Calculated properties

compound  case  theory  remark  result
amorphous multicomponent oxide with In, Ga and Zn cations in a mole ratio of 1:2:1  O atom (of a hydroxyl; neighbours Ga at 1.88 Å (which has 4 O), In at 2.21 Å (6 O); H at 1.000 Å; 1.0 Å from the defect) at interstitial H (charge +1; as a hydroxyl; nearest metals Ga at 2.3 Å, In at 2.6 Å, Ga at 2.8 Å, Ga at 2.8 Å and Ga at 2.9 Å)  r2SCAN with a full core hole  such values missed their lab check; a learned potential made the glass  change in oxygen K-edge X-ray absorption onset energy from that of the same atom without the defect 2.05 eV; shift in the center of gravity of the O K-edge absorption relative to the same atom without the defect 1.23 eV
amorphous gallium zinc oxide with an atomic Ga:Zn ratio of 1:5  O atom (neighbours Zn at 1.83 Å (which has 4 O), Zn at 1.86 Å (4 O), Zn at 1.91 Å (4 O); 2.74 Å from the defect) at an O vacancy (charge +2; the missing O was bonded to 1 Ga and 2 Zn; nearest metals Ga at 2.4 Å, Zn at 2.7 Å, Zn at 2.7 Å, Zn at 2.7 Å and Zn at 2.8 Å)  r2SCAN with half a core hole  such values missed their lab check; a learned potential made the glass  change in oxygen K-edge X-ray absorption onset energy from that of the same atom without the defect -0.24 eV; shift in the center of gravity of the O K-edge absorption relative to the same atom without the defect 0.13 eV
amorphous indium zinc oxide with an atomic In:Zn ratio of 1:5  O atom (of a hydroxyl; neighbours Zn at 1.97 Å (which has 4 O), Zn at 2.09 Å (4 O), Zn at 2.22 Å (5 O); H at 0.993 Å; 0.99 Å from the defect) at interstitial H (charge +1; as a hydroxyl; nearest metals Zn at 2.3 Å, Zn at 2.4 Å, Zn at 2.5 Å, Zn at 2.5 Å and Zn at 2.8 Å)  LAK with a full core hole on r2SCAN geometries  such values missed their lab check; a learned potential made the glass  change in oxygen K-edge X-ray absorption onset energy from that of the same atom without the defect 1.48 eV; shift in the center of gravity of the O K-edge absorption relative to the same atom without the defect 0.89 eV
amorphous indium zinc oxide with an atomic In:Zn ratio of 2:1  O atom (neighbours In at 2.10 Å (which has 4 O), In at 2.11 Å (5 O), In at 2.17 Å (5 O); 1.89 Å from the defect) at an O vacancy (charge +2; the missing O was bonded to 2 In and 1 Zn; nearest metals In at 2.4 Å, Zn at 2.6 Å, In at 2.8 Å, In at 3.0 Å and In at 3.1 Å)  r2SCAN with half a core hole  such values missed their lab check; a learned potential made the glass  change in oxygen K-edge X-ray absorption onset energy from that of the same atom without the defect -0.29 eV; shift in the center of gravity of the O K-edge absorption relative to the same atom without the defect -0.06 eV
amorphous multicomponent oxide with In, Ga and Zn cations in a mole ratio of 2:1:1  O atom (of a hydroxyl; neighbours Ga at 1.98 Å (which has 5 O), In at 2.32 Å (5 O), In at 2.34 Å (5 O); H at 0.986 Å; 0.99 Å from the defect) at interstitial H (charge +1; as a hydroxyl; nearest metals Ga at 2.4 Å, In at 2.7 Å, In at 2.8 Å, Ga at 2.9 Å and Zn at 3.0 Å)  LAK with a full core hole on r2SCAN geometries  such values missed their lab check; a learned potential made the glass  change in oxygen K-edge X-ray absorption onset energy from that of the same atom without the defect 1.79 eV; shift in the center of gravity of the O K-edge absorption relative to the same atom without the defect 0.83 eV
amorphous multicomponent oxide with In, Ga and Zn cations in a mole ratio of 2:3:1  O atom (neighbours Ga at 1.89 Å (which has 4 O), Zn at 2.02 Å (4 O), Zn at 2.04 Å (4 O), In at 2.13 Å (5 O); 2.64 Å from the defect) at an O vacancy (charge +2; the missing O was bonded to 2 In and 2 Ga; nearest metals Ga at 2.2 Å, In at 2.4 Å, In at 2.5 Å, Ga at 3.0 Å and Ga at 3.3 Å)  r2SCAN with a full core hole  such values missed their lab check; a learned potential made the glass  change in oxygen K-edge X-ray absorption onset energy from that of the same atom without the defect -0.32 eV; shift in the center of gravity of the O K-edge absorption relative to the same atom without the defect -0.12 eV
a-InGaZnO4 at a low density of 4.75 g/cm³  O atom (neighbours Ga at 1.86 Å (which has 4 O), Ga at 1.87 Å (4 O), In at 2.17 Å (5 O); 2.55 Å from the defect) at an O vacancy (charge +2; the missing O was bonded to 3 In and 1 Ga; nearest metals In at 2.0 Å, In at 2.2 Å, Ga at 2.4 Å, In at 2.8 Å and Zn at 3.6 Å)  LAK with a full core hole on r2SCAN geometries  such values missed their lab check; a learned potential made the glass; includes a lasting rearrangement of the glass  change in oxygen K-edge X-ray absorption onset energy from that of the same atom without the defect -0.44 eV; shift in the center of gravity of the O K-edge absorption relative to the same atom without the defect -0.56 eV
Ga2O3 in the amorphous phase  O atom (neighbours Ga at 1.87 Å (which has 4 O), Ga at 1.91 Å (4 O), Ga at 1.92 Å (3 O); 3.22 Å from the defect) at an O vacancy (charge 0; the missing O was bonded to 3 Ga; nearest metals Ga at 1.4 Å, Ga at 1.7 Å, Ga at 2.5 Å, Ga at 3.3 Å and Ga at 3.4 Å)  LAK with a full core hole on r2SCAN geometries  such values missed their lab check; a learned potential made the glass  change in oxygen K-edge X-ray absorption onset energy from that of the same atom without the defect -0.57 eV; shift in the center of gravity of the O K-edge absorption relative to the same atom without the defect 0.02 eV
amorphous Ga-Zn oxide (Ga:Zn = 5:1)  O atom (of a hydroxyl; neighbours Ga at 1.87 Å (which has 4 O), Ga at 1.91 Å (4 O); H at 1.009 Å; 1.01 Å from the defect) at interstitial H (charge +1; as a hydroxyl; nearest metals Ga at 2.4 Å, Ga at 2.5 Å, Ga at 2.5 Å, Zn at 3.0 Å and Ga at 3.1 Å)  r2SCAN with a full core hole  such values missed their lab check; a learned potential made the glass  change in oxygen K-edge X-ray absorption onset energy from that of the same atom without the defect 2.33 eV; shift in the center of gravity of the O K-edge absorption relative to the same atom without the defect 1.16 eV
amorphous indium gallium oxide with an atomic In:Ga ratio of 1:5  O atom (neighbours Ga at 1.86 Å (which has 4 O), Ga at 1.87 Å (5 O), In at 2.05 Å (5 O); 3.35 Å from the defect) at an O vacancy (charge 0; the missing O was bonded to 1 In and 2 Ga; nearest metals Ga at 1.3 Å, Ga at 1.4 Å, In at 2.6 Å, Ga at 3.3 Å and In at 3.7 Å)  r2SCAN with half a core hole  such values missed their lab check; a learned potential made the glass  change in oxygen K-edge X-ray absorption onset energy from that of the same atom without the defect -0.17 eV; shift in the center of gravity of the O K-edge absorption relative to the same atom without the defect 0.50 eV
amorphous In-Ga-Zn oxide (In:Ga:Zn = 3:1:1)  O atom (neighbours Ga at 1.87 Å (which has 4 O), In at 2.18 Å (5 O), In at 2.26 Å (3 O), In at 2.34 Å (6 O); 2.45 Å from the defect) at an O vacancy (charge 0; the missing O was bonded to 2 In and 1 Ga; nearest metals In at 1.4 Å, Ga at 1.8 Å, In at 2.9 Å, In at 3.3 Å and Zn at 3.5 Å)  r2SCAN with a full core hole  such values missed their lab check; a learned potential made the glass; includes a lasting rearrangement of the glass  change in oxygen K-edge X-ray absorption onset energy from that of the same atom without the defect 0.22 eV; shift in the center of gravity of the O K-edge absorption relative to the same atom without the defect -0.03 eV
amorphous indium gallium oxide with an atomic In:Ga ratio of 2:1  hydroxyl's O at interstitial H (charge +1)  r2SCAN with half a core hole  such values missed their lab check; a learned potential made the glass; some sites include a lasting rearrangement of the glass  O K-edge XANES onset energy shift with respect to the same atom in the defect-free host, 33-site average 1.86 eV; O K-edge absorption onset shift relative to the same atom without the defect, minimum over 33 sites 1.37 eV; defect-induced shift of the O K-edge XAS onset for the same atom (highest of 33 sites) 2.47 eV; 1σ dispersion of the change in onset position of the oxygen K absorption edge over 33 sites 0.31 eV; averaged shift in the absorption threshold energy of the O K edge relative to the same atom without the defect, 7 sites bonded to 2 In 1.57 eV; E_onset(defect) − E_onset(defect-free) for the O K edge of the same atom, averaged over the 4 sites bound to 2 In and 1 Ga 2.16 eV
amorphous multicomponent oxide with In, Ga and Zn cations in a mole ratio of 1:4:1  O atom (neighbours Ga at 1.89 Å (which has 4 O), Ga at 1.96 Å (4 O), Ga at 1.98 Å (4 O), Zn at 2.19 Å (4 O); 3.83 Å from the defect) at an O vacancy (charge +2; the missing O was bonded to 3 Ga; nearest metals Ga at 2.4 Å, Ga at 2.8 Å, Ga at 2.9 Å, Ga at 3.2 Å and Ga at 3.3 Å)  r2SCAN with half a core hole  such values missed their lab check; a learned potential made the glass; includes a lasting rearrangement of the glass  change in oxygen K-edge X-ray absorption onset energy from that of the same atom without the defect -0.03 eV; shift in the center of gravity of the O K-edge absorption relative to the same atom without the defect -0.27 eV
amorphous indium gallium oxide with an atomic In:Ga ratio of 1:1  O atom (of a hydroxyl; neighbours Ga at 1.92 Å (which has 4 O), Ga at 1.98 Å (4 O); H at 0.977 Å; 0.98 Å from the defect) at interstitial H (charge +1; as a hydroxyl; nearest metals Ga at 2.4 Å, Ga at 2.5 Å, Ga at 2.5 Å, Ga at 2.6 Å and In at 3.2 Å)  r2SCAN with half a core hole  such values missed their lab check; a learned potential made the glass  change in oxygen K-edge X-ray absorption onset energy from that of the same atom without the defect 1.64 eV; shift in the center of gravity of the O K-edge absorption relative to the same atom without the defect 1.25 eV
amorphous Ga-Zn oxide (Ga:Zn = 1:1)  O atom (neighbours Ga at 1.93 Å (which has 5 O), Ga at 1.95 Å (4 O), Zn at 2.01 Å (4 O), Zn at 2.22 Å (4 O); 2.64 Å from the defect) at an O vacancy (charge 0; the missing O was bonded to 1 Ga and 3 Zn; nearest metals Zn at 1.4 Å, Zn at 1.8 Å, Zn at 2.1 Å, Ga at 2.2 Å and Ga at 3.5 Å)  LAK with a full core hole on r2SCAN geometries  such values missed their lab check; a learned potential made the glass  change in oxygen K-edge X-ray absorption onset energy from that of the same atom without the defect -0.19 eV; shift in the center of gravity of the O K-edge absorption relative to the same atom without the defect -0.04 eV
amorphous multicomponent oxide with In, Ga and Zn cations in a mole ratio of 3:2:1  O atom (neighbours Ga at 1.81 Å (which has 4 O), In at 2.07 Å (5 O), In at 2.13 Å (6 O); 3.73 Å from the defect) at an O vacancy (charge 0; the missing O was bonded to 2 In, 1 Ga and 1 Zn; nearest metals Ga at 1.5 Å, In at 2.1 Å, In at 2.6 Å, Zn at 2.9 Å and Zn at 3.0 Å)  LAK with a full core hole on r2SCAN geometries  such values missed their lab check; a learned potential made the glass  change in oxygen K-edge X-ray absorption onset energy from that of the same atom without the defect -0.28 eV; shift in the center of gravity of the O K-edge absorption relative to the same atom without the defect 0.21 eV